vdW-DF2 run on acetylacetone (enol) adsorbed on bare TiN(111), ending in Ti, coverage 1.08 per nm², intact (remark: at best metastable, as a reacted form is lower in r2SCAN+rVV10) finished: shortest O(adsorbate)-Ti(surface) bond length = 2.10 angstrom